Computed values

Crystal; Space group; System; Theory; Remark; Work function [eV]
lacunar spinel Mo₄GaSe₈ (001); -; slab thickness = 15.2 Å; LDA; doubtful; 5.07
MnP-type zirconium monotelluride (001); Pnma, #62; slab thickness = 3.5 Å; PBEsol; -; 4.11
orthorhombic NbWMo (010); Fmm2, #42; slab thickness = 9.0 Å; PBEsol; -; 4.67
cubic NbRu₂Al (110); Fm-3m, #225; slab thickness = 8.6 Å; LDA; -; 4.75